{"formula": "a free-standing (111) film of 5 cation layers cut from polar orthorhombic (Pca21) HfO2", "case": "polar axis c, with 2 × (OH⁻ added on the positive face and H⁺ added on the negative face) per 45 Å² cell", "xc": "r²SCAN+rVV10", "remark": "not checked against measurements; includes the effect of the field from its faces' net charge", "surface excess energy per unit area relative to the parent crystal and gaseous H2O at 0 K, averaged over both sides [J/m2]": 0.997, "excess energy over the bulk monoclinic (P21/c) polymorph and free H2O molecules at 0 K [meV per cation]": 324.4, "formation energy per pair of surface charges from the clean film and H2O (negative when energetically favoured) [eV]": -2.147}